Computed values

gaseous CH2CCHCHCHCCH by PBE0-D3(BJ) → shortest C-H distance 1.060 angstrom, largest C-H bond distance 1.09 angstrom, shortest C-C distance 1.200 angstrom, maximum carbon–carbon bond distance 1.44 angstrom